According to vdW-DF-cx, AuSrP in No. 187 has a DOS near E_F (about ±0.2 eV) of 0.194 states/eV per atom. According to MS-PBEl, Ir₅Nb₃ in No. 38 has a DOS near E_F (about ±0.2 eV) of 0.611 states/eV per atom.